[DFT (r2SCAN)] near-interfacial (V_O + NH) defect in a-SiO₂/a-InGaZnO₄ heterostructure model 2, 1.3 Å deep in a-InGaZnO₄, measured from interface 2 (remark: one site in one model; one charge is only metastable; the glass itself may hold the carrier; the passivant doesn't stay bonded at the defect; the defect moves or rebonds away from this site; includes a wider rearrangement of the stack; an unsure charge correction; the same calculation in HSE06 missed its lab check): transition level above valence band of amorphous InGaZnO4 (+5/+4) = 2.38 eV
[hybrid DFT (HSE06)] V_O–N complex near the a-Al₂O₃/a-InGaZnO₄ interface, 2.0 Å deep in a-Al₂O₃, measured from interface 2 (remark: one site in one model; this method missed its lab check): transition level above valence band of amorphous InGaZnO4 (+1/0) = 1.95 eV
[DFT (r2SCAN)] V_O–Al complex (2 Al in place of 2 Hf adjacent to the vacancy) near the HfO₂/InGaZnO₄ interface (both amorphous), 5.7 Å deep in a-HfO₂, measured from interface 1 (remark: one site in one model; the glass itself may hold the carrier; the defect moves or rebonds away from this site; includes a wider rearrangement of the stack; the same calculation in HSE06 missed its lab check): transition level above valence band of amorphous InGaZnO4 (+2/0) = 0.54 eV